{"formula": "Mg2HgSe3", "sg": "Cmc21", "xc": "an optimally tuned hybrid (PBE-based)", "optimally tuned αSR [%]": 35.1, "Wannier spread Ω of the orbital used for tuning [Å²]": 2.35}
{"formula": "stannite-type copper zinc silicon sulfide", "xc": "an optimally tuned hybrid (PBE-based)", "optimally tuned αSR [%]": 24.7, "Wannier spread Ω of the orbital used for tuning [Å²]": 3.66}